First-principles data

We ran r2SCAN on Mo5Nb3 (P4/mmm) (on the lattice of Ta5Nb3) and found that its intrinsic resistivity at 300 K is 6.9 μΩ·cm. We ran LDA on Sb4Se3 (R-3m) and found that its volume is 26.6 Å^3/atom.